According to r2SCAN meta-GGA, O on N's site in α-Si3N4 (P31c) (on the 6c site with 3 Si neighbours at a mean 1.73 Å) (remark: this charge state isn't settled) has a Q_Bader(O), q = -3 of -1.73 e.

According to HSE06 on r²SCAN geometries, an In atom (bonded to 6 O; 2.80 Å from the defect) at interstitial H (charge -1; as a hydroxyl; nearest metals In at 2.6 Å, In at 2.7 Å, Ga at 2.7 Å, In at 2.8 Å and In at 3.0 Å) in amorphous In-Ga-Zn oxide (In:Ga:Zn = 2:1:2) (remark: such values missed their lab check, which had only other elements; a learned potential made the glass; it may ionize in a larger cell; metals trap two of the electrons, and in HSE06 such forms are almost never as stable as charge +1; includes a lasting rearrangement of the glass) has a ¹¹⁵In quadrupolar coupling constant C_Q of -334 MHz.

According to ωB97M-V/SMD//B3LYP-D4, the second transition state in the aqueous cleavage of the Si-O bond of SiF3-OAl(OH)2(H2O) (a cluster model of a silicate of Al) by HF2⁻ (3 further explicit waters, etchant at 1 mol/L, associative path; at this point: 2 H transfers) has a Si-O WBO (bond to leaving group) of 0.63, an IAO charge on the central Si atom of 2.06 e and a q_IAO(leaving O) of -0.93 e.

According to r²SCAN+rVV10, a top Mg atom (originally bonded to 5 O) carrying 2 dmae (the surface has 2 H on its O atoms; dmae = 2-dimethylaminoethoxide) on bare MgO(100) (1.41 nm² cell) (remark: a state may be metastable; crowded by its periodic images) has a Bader charge of the Mg atom of 1.74 e, a combined Bader charge of the ligands of -1.79 e, an outward movement of the Mg atom of 1.09 Å, a shortest bond length between the Mg atom and the surface of 1.96 Å and a remaining surface coordination of the Mg atom, ligands excluded of 2.

At the rev-vdW-DF2 level, the reaction HCOOH* → HCO* + OH* on Mo(110) precovered with 1.1 PhMe per nm² (slab area 1.75 × 10⁻¹⁴ cm² per cell) shows a C-O bond length in the transition state (breaking bond) of 1.76 Å, a transition-state imaginary-mode wavenumber with immobile slab atoms, sign dropped of 357 cm⁻¹, a Bader charge on the adsorbate in the transition state (net) of -1.18 e and a ZPE correction to the forward barrier of -0.08 eV.

According to r²SCAN with half a core hole, an O atom (neighbours Ga at 1.83 Å (which has 4 O), Zn at 2.00 Å (4 O), In at 2.11 Å (5 O); 2.72 Å from the defect) at an O vacancy (charge 0; the missing O was bonded to 2 In and 2 Zn; nearest metals Zn at 1.8 Å, In at 1.9 Å, Zn at 2.1 Å, In at 2.4 Å and Ga at 3.4 Å) in a-In–Ga–Zn–O with cation ratio In:Ga:Zn = 4:2:3 (1 eV smearing, energy calibration from the experimental ZnO peak position) (remark: such values missed their lab check; a learned potential made the glass) has an O K-edge XANES onset energy at σ = 0.25 Mb of 530.95 eV, an E_centroid (O K-edge XAS, 528–548 eV) of 539.01 eV, an O K-edge XAS peak position (1st of 5 peaks) of 533.2 eV, an O K-edge photoabsorption peak location (no. 2 of 5) of 537.8 eV, an O K-edge XAS peak energy E_peak (3rd of 5) of 539.7 eV and a position of the 4th of 5 absorption peaks at the O K edge of 542.2 eV.

According to HSE06 ΔSCF, a Ga atom (bonded to 1 H at 1.76 Å and 4 N at 2.00 to 2.01 Å; bonded to the added H; 4.0 Å into the GaN from the interface at the N face (000-1) of GaN) at interstitial H (charge -1; 4.6 Å into the GaN from the interface at the N face (000-1) of GaN) in a stack of Si3N4 on the polar planes of GaN (remark: atoms' shifts narrowly missed their lab check; one small model of the interface) has a Ga 2p core-level shift (CLS) from the mean binding energy inside the GaN in the absence of the defect of -0.69 eV.

At the r2SCAN meta-GGA level, N on O's site in HfO2 (Pca21) (on the O site with 3 Hf neighbours at a mean 2.10 Å, net spin 1 μB at charge +2 and 0 μB at charge +1, in a metastable form at charge +2) (remark: this method missed its lab check) shows a charge-state transition level (2+/+) referenced to the VBM of 0.77 eV and a charge-state transition level (2+/+) under the CBM of 4.17 eV.

According to r2SCAN meta-GGA, an O atom (bonded to 1 Ga and 3 Zn; 3.33 Å from the defect) at interstitial H (charge +1; as a hydroxyl; nearest metals Zn at 2.5 Å, Ga at 2.5 Å, Ga at 2.5 Å, Ga at 2.6 Å and Zn at 2.8 Å) in amorphous Ga-Zn oxide (Ga:Zn = 1:1) (remark: not checked against measurements; a learned potential made the glass; includes a lasting rearrangement of the glass; without the cell's charged background, about 0.2 eV higher per unit of positive charge; with the core hole its sign may differ) has an initial-state O 1s core-level binding energy shift relative to the O average in the defect-free film of -0.04 eV and an initial-state O 1s core-level binding energy shift relative to the same atom in the defect-free structure of -0.06 eV.

At the rev-vdW-DF2 level, an ordered monolayer of the thiol C4H10S (R-SH → RS* + ½ H2, R = butyl) on clean Ru(10-10) (molecular coverage 3.49 nm⁻², 2 per periodic cell) (remark: not checked against measurements) shows an energy of reaction per attached molecule starting from the unfunctionalised substrate and the gas (negative if downhill) of -2.63 eV, a reaction energy per unit area relative to the uncoated surface and gas-phase molecules (negative = favorable) of -9.2 eV/nm² and a work function of the bare surface of 5.08 eV.

At the G0W0@ωB97X-D3(BJ)//ωB97X-D3(BJ) level, gaseous AsF (name: arsenic monofluoride) (remark: not checked against measurements) shows a negative of the energy of occupied level 1 relative to vacuum, counted from the highest, degenerate levels grouped of 9.5 eV, a negative of the energy of occupied level 2 relative to vacuum, counted from the highest, degenerate levels grouped of 14.2 eV, a negative of the energy of occupied level 3 relative to vacuum, counted from the highest, degenerate levels grouped of 15.0 eV, a negative of the energy of occupied level 4 relative to vacuum, counted from the highest, degenerate levels grouped of 15.3 eV, a negative of the energy of occupied level 5 relative to vacuum, counted from the highest, degenerate levels grouped of 15.7 eV and a negative of the energy of occupied level 6 relative to vacuum, counted from the highest, degenerate levels grouped of 19.1 eV.

At the HSE06 on r²SCAN geometries level, an O atom (bonded to 1 In and 2 Ga at 1.84 to 2.17 Å) in amorphous ternary oxide containing indium and gallium in a mole ratio of 3 to 1 (pristine structure from quench run 7) (remark: such values missed their lab check; a learned potential made the glass) shows a ¹⁷O C_Q of 6.01 MHz.

According to optB88-vdW//rev-vdW-DF2, the reaction Al(CH3)Cl* → AlCl* + CH3* on Al/Rh-terminated RhAl(110) precovered with 5.9 Al(CH3) per nm² (1.01 nm² cell) (remark: the same calculation in rev-vdW-DF2 missed its lab check on clean surfaces' barriers; the layer rearranges into a higher form than its reference, and a lower one may exist; a lower path, on which other bonds change too, may exist; only an estimate, as no saddle converged) has an ETS − EIS, with the adsorbed reactant as initial state of 3.58 eV, a reverse activation barrier from the separately adsorbed products of 2.25 eV and a change in transition-state energy from the clean surface, with both energies relative to the gas of 3.38 eV.

According to r2SCAN meta-GGA, a Se vacancy defect complexed with Re at the W position in 2H-tungsten(IV) selenide (P63/mmc) (2H phase, at the experimental lattice parameters, q = +1) has an avg. Bader charge (2 Se sites, 4.1 Å from defect center) of -0.54 e, a QTAIM charge of a single Se atom 4.2 Å away from the defect centre of -0.50 e and an avg. Bader charge (2 W sites, 4.2 Å from defect center) of 1.09 e.

At the HSE06 on r²SCAN+rVV10 geometries level, a free-standing (101) film of 7 cation layers cut from polar orthorhombic (Pca21) Hf0.5Zr0.5O2 (polar axis c, Hf and Zr in alternate planes, bare) (remark: not checked against measurements; it may have no barrier to the lower form; only metastable) shows an E_vac at the face with positive polarisation charge referenced to E_vac at the face with negative polarisation charge of -2.03 eV.

At the r2SCAN meta-GGA level, an O atom (bonded to 3 Ga; 2.89 Å from the defect) at interstitial H (charge +1; as a hydroxyl; nearest metals Ga at 2.3 Å, Ga at 2.4 Å, Ga at 2.7 Å, Ga at 2.9 Å and Ga at 3.0 Å) in amorphous ternary oxide containing gallium and zinc in a mole ratio of 5 to 1 (remark: not checked against measurements; a learned potential made the glass; without the cell's charged background, about 0.2 eV higher per unit of positive charge; with the core hole its sign may differ) shows an initial-state O 1s core-level binding energy shift relative to the O average in the defect-free film of 0.31 eV and an initial-state O 1s core-level binding energy shift relative to the same atom in the defect-free structure of 0.02 eV.